{"formula": "bare Mo(110) slab", "case": "dicarbonyl(methylcyclopentadienyl)(nitrosyl)molybdenum adsorbed on a full inhibitor layer of butanethiol (bound by BuSH → C4H9S* + ½ H2; 5.9 per nm²), slab cell with a surface area of 1.54 nm²", "xc": "transition-state theory on optB88-vdW//r2SCAN+rVV10", "remark": "not checked against measurements; with estimated vibrations", "log10(k_des/s⁻¹) for molecular desorption at 150 °C": 12.2}
{"formula": "cubic LiPdGa2", "sg": "Fm-3m, no. 225", "case": "at the r2SCAN equilibrium geometry", "xc": "r²SCAN", "ρ₀λ product (constant mean free path approximation) [×10⁻¹⁶ Ω m²]": 11.4}
{"formula": "N on O's site in amorphous In-Zn oxide (In:Zn = 2:1)", "case": "at an O site originally bonded to In at 2.10 Å, In at 2.18 Å, In at 2.26 Å, In at 2.26 Å", "xc": "r²SCAN", "remark": "a learned potential made the glass; not checked against measurements, and a related check on crystals missed; one site in one model", "E(+1/−1) - E_VBM [eV]": 0.96}
{"formula": "amorphous In-Ga-Zn oxide (In:Ga:Zn = 10:1:1)", "case": "O atom (bonded to 2 In and 1 Ga; 2.36 Å from the defect) at an O vacancy holding one H (charge +1; as H on metal; the missing O was bonded to 2 In, 1 Ga and 1 Zn; nearest metals In at 2.1 Å, Zn at 2.2 Å, In at 2.2 Å, Ga at 2.4 Å and In at 3.6 Å)", "xc": "HSE06 on r2SCAN geometries", "remark": "such values missed their lab check; a learned potential made the glass", "¹⁷O quadrupole coupling C_Q (eQV_zz/h) [MHz]": 4.56}
{"formula": "bare, unpassivated (110) RuAl", "case": "surface Ru atom (bonded to 6 Al and 4 Ru, and to Cl of the adsorbate; 0.2 Å above the adsorbate-free surface's top heavy atom; one of 4 alike) beside intact adsorbed HfCl4, coverage 1.00 × 10¹⁴ cm⁻²", "xc": "RPBE ΔSCF on r2SCAN+rVV10 geometries", "remark": "its lab check passed, but had no case like this; at best metastable, as a reacted form is lower", "Ru 3d5/2 binding energy shift relative to the substrate peak [eV]": 0.18}
{"formula": "OH-terminated α-cristobalite SiO2(101) bearing 4.9 single Si–OH groups per square nanometer", "case": "Al atom (in C3H9AlNO; bonded to O and N, and to 2 O of the surface) of the adsorbed product of the step O-AlMe(OiPr)* + NH3 → O-Al(NH2)(OiPr)* + CH4 (earlier: AlMe2(OiPr) monomer binds at O-H and loses Me as CH4), coverage 0.61 × 10¹⁴ cm⁻²", "xc": "r2SCAN ΔSCF on r2SCAN+rVV10 geometries", "remark": "not checked against measurements; the product may have lower forms", "Al 2p3/2 BE shift from Al coordinated to O and 2 C in dimethylaluminum isopropoxide (DMAI) vapor [eV]": 0.51, "initial-state part of the Al 2p3/2 shift (relative to Al bonded to O and 2 C in gaseous AlMe2(OiPr)) [eV]": 1.04, "final-state (screening) part of the Al 2p3/2 shift (relative to Al bonded to O and 2 C in gaseous AlMe2(OiPr)) [eV]": -0.53}
{"formula": "oxygen vacancy in low-density amorphous InGaZnO4 (4.75 g/cm³)", "case": "N = 168 atoms, sample 6, EF − E_CBM = 0, with respect to ½O2", "xc": "DD-PBE0", "remark": "a learned potential made the glass; not checked against measurements", "formation energy of the most stable site plus percolation barrier for migration, charge +2 [eV]": 5.89}
{"formula": "the reaction Ti(N(CH3)2)2Cl2* + Al* → Ti(N(CH3)2)2Cl* + AlCl* on Al-terminated γ-TiAl(110)", "xc": "optB88-vdW//rev-vdW-DF2", "remark": "this method puts whole depositions too far uphill", "reaction energy E_rxn, non-interacting separate adsorbates [eV]": -0.58}
{"formula": "amorphous Si3N4 with 4.3 NH2 and 4.3 NH per nm²", "case": "SiHCl3 adsorbed, 1.16 nm² cell, gas at 10 Pa", "xc": "transition-state theory on r2SCAN+rVV10", "remark": "not checked against measurements; includes a surface proton's move; one patch of a glass that a learned potential made; the slab has a lower form", "base-10 logarithm of the equilibrium fractional coverage of the intact adsorbate at 250 °C, without reactions": -5.9}
{"formula": "Si0.5Ge0.5 (100) (2x1, H termination, 1 H/dimer atom)", "case": "reaction Si-H* + AlMe3 → Si-AlMe2* + CH4 (ligand exchange on a hydrogen-ended surface), lateral cell area of 1.22 nm²", "xc": "r2SCAN+rVV10", "remark": "not checked against measurements; one random arrangement of the alloy", "reactant adsorption energy (negative if bound) [eV]": -0.52, "energy of reaction between isolated reactants and isolated products [eV]": -0.70, "reaction energy from separated reactants to adsorbed products, before desorption [eV]": -0.91, "desorption energy of the gaseous product [eV]": 0.21}
{"formula": "outward migration of hydrogen at the Ni/Si-terminated (111) surface of NiSi", "case": "axes b < a < c, the most weakly bound atom of an adsorbed layer of 10.4 H atoms/nm² (8 per cell), with the others left on the surface, from its most stable site 2.15 to 4.3 Å deep to that up to 2.15 Å deep, no tunneling", "xc": "rev-vdW-DF2 + harmonic transition-state theory", "remark": "not checked against measurements", "decimal logarithm of the rate constant k in reciprocal seconds at 200 °C": 9.1, "decimal logarithm of the rate constant k in reciprocal seconds at 300 °C": 9.8, "decimal logarithm of the rate constant k in reciprocal seconds at 400 °C": 10.3}
{"formula": "layered hexagonal (held flat) AlN with Zn on 25% of the cation sites and Hf on 25% of the cation sites", "case": "stress-free, one quasi-random Al24Zn12Hf12N48 cell", "xc": "r²SCAN", "remark": "not checked against measurements", "lattice constant a [angstrom]": 3.452, "lattice constant c [angstrom]": 4.399}